Calculated properties

Task: estimate the DFT (PBE) result for K3CsCl4 (Pm-3m, #221) (remark: doubtful).
Answer: harmonic mean of the directional hole effective masses 1.376 m₀

Q: What does mBJ+SOC give for GeSiC2 (P-4m2, #115) (+1% uniaxial strain along [001], other dimensions held)?
A: The harmonic mean of the directional hole effective masses is 0.438 m₀.

Q: What does r2SCAN meta-GGA give for rock-salt SrS (Fm-3m) (+0.75% biaxial strain in the (001) plane)?
A: The harmonic mean of the directional hole effective masses is 0.565 m₀, the E_strain is 1.100 meV atom⁻¹ and the half-trace of the in-plane stress tensor (compression negative) is 0.939 GPa.

Task: estimate the DFT-LDA result for wulfenite (lead molybdate) (I41/a, #88).
Answer: harmonic mean of the directional hole effective masses 1.219 m₀

Q: What does r²SCAN+D3(BJ) give for 2H-SnS2 (P-3m1) (-1.5% biaxial strain in the (0001) plane)?
A: The harmonic mean of the directional hole effective masses is 0.584 m₀, the E_strain is 5.854 meV atom⁻¹ and the half-trace of the in-plane stress tensor (compression negative) is -2.621 GPa.

Q: What does PW91 give for AgScS2 (R-3m)?
A: The harmonic mean of the directional hole effective masses is 0.319 m₀.

Task: estimate the DFT-LDA result for Al4P3As (P-4m2).
Answer: harmonic mean of the directional hole effective masses 0.322 m₀

Q: What does optB86b-vdW give for cristobalite-like boron phosphate (+0.5% biaxial strain in the (001) plane) (remark: doubtful)?
A: The harmonic mean of the directional hole effective masses is 3.671 m₀.